First-principles data

1. SnS2, two-dimensional crystal, bilayer, 180° twist, S on top of Sn: PBEsol+D3(BJ) valence band maximum below the vacuum level 7.04 eV
2. ZnCdC2O6 in R32, 2/2 superlattice: PBE+D3(BJ) (remark: doubtful: it includes the strain energy of another functional's geometry) heat of formation -1.39 eV atom⁻¹